First-principles data

PSe2 (space group P21) was studied in r²SCAN+rVV10, where its compression modulus equals 15 GPa.
vanadyl molybdate (space group P4/n) was studied in r²SCAN+U+rVV10, where its compression modulus equals 38 GPa.